First-principles data

r2SCAN run on VMo3 [Fm-3m] finished: near-Fermi-level density of states (DOS, window half-width ≈ 0.4 eV) = 0.524 states/eV per atom, Hill shear modulus = 107.7 GPa, Hill Young's modulus EH = 283.6 GPa, maximum zone-centre vibrational frequency of the computational cell = 281.5 cm⁻¹, ΔH_mix from the Im-3m end members Mo and V = -103.0 meV/atom, Poisson's ratio (Voigt–Reuss–Hill average) = 0.316
optB88-vdW run on Ge5Si3C6 [Cm] finished: near-Fermi-level density of states (DOS, window half-width ≈ 0.4 eV) = 0.105 states/eV per atom
LAK run on HfRuSi [Pnma] (remark: doubtful: the average over energy may be far from the value at the Fermi level itself, and can even change the other way) finished: near-Fermi-level density of states (DOS, window half-width ≈ 0.4 eV) = 0.315 states/eV per atom
WC run on GeSn4 [I4/m] (remark: doubtful: a reported test of magnetic order or of stability may not show what is said of it) finished: near-Fermi-level density of states (DOS, window half-width ≈ 0.4 eV) = 0.563 states/eV per atom, maximum zone-centre vibrational frequency of the computational cell = 117.8 cm⁻¹